DFT (LDA) run on orthorhombic Pb6SnS7 (No. 71), chlorine atom occupying a sulfur lattice site (Cl_S) (site 4 of 4), substituted fraction x = 1/14 (remark: doubtful) finished: substitution energy = -0.24 eV
DFT-r2SCAN run on hexagonal Ti5Ge3N (No. 193), sulfur atom occupying a nitrogen lattice site (S_N), substituted fraction x = 1/4 finished: substitution energy = 1.06 eV